Computed values

compound & case & theory & remark & transition-state energy referenced to the reactants at infinite separation [eV] & energy barrier with respect to the adsorbed state [eV] & overall energy change of reaction from isolated reactants to isolated products [eV] \\
\hline
a-SiO$_{2}$ slab with 4.1 surface OH per nm² & reaction [C2H3O2]* + HfI4 → I* + [C2H3O2]HfI3 at a full inhibitor layer of acetic acid (bound by AcOH + OH* → C2H3O2* + H2O; 3.4 per nm²), less one molecule per cell,, 1.45 nm² supercell & optB88-vdW//r2SCAN+rVV10 & not checked against measurements; one patch of a glass that a learned potential made; the slab has a lower form & 0.26 & 1.63 & 0.31 \\